Simulation summary

| Crystal | Case | Functional | Remark | Result |
|---|---|---|---|---|
| a free-standing (010) film of 6 cation layers cut from monoclinic (P21/c) ZrO2 | with 2 HCl taken up on each face per 27 Å² cell | one-shot HSE06 on r²SCAN+rVV10 orbitals and geometries | this method missed its lab check; sensitive to the arrangement of H; the k-mesh can miss a band edge | ionization energy from the bulk VBM averaged over both surfaces 9.26 eV |
| a free-standing (001) film of 4 cation layers cut from polar orthorhombic (Pca21) HfO2 | polar axis c, with 2 H2O taken up on each face per 26 Å² cell | HSE06 on r²SCAN+rVV10 geometries | this method missed its lab check; it may have no barrier to the lower form; sensitive to the arrangement of H; only metastable; the k-mesh can miss a band edge | bulk-referenced ionization potential of the positively polarized surface 5.22 eV; ionisation energy from the bulk band edge (polarisation's negative face) 6.02 eV |
| freestanding (010)-oriented Hf0.5Zr0.5O2 thin film 5 cation layers thick, cut from the ferroelectric orthorhombic Pca2_1 phase | P_s along c, interleaved Hf and Zr atomic layers, nothing adsorbed | one-shot HSE06 on r²SCAN+rVV10 orbitals and geometries | not checked against measurements; the k-mesh can miss a band edge | higher of the two faces' vacuum levels minus the valence band edge energy 8.21 eV; lower of the two faces' vacuum levels minus the valence band edge energy 7.90 eV; E_vac − E_CBM at the surface with the higher vacuum level 3.10 eV; electron affinity χ at the face with the lower vacuum level 2.79 eV; calculated E_gap (counting any surface states) 5.11 eV |
| freestanding anatase (I41/amd) TiO2 (110) slab with 12 cation layers | clean surface | r²SCAN+rVV10 | the same calculation in HSE06 missed its lab check; the k-mesh can miss a band edge | ionization energy from the bulk VBM averaged over both surfaces 7.29 eV |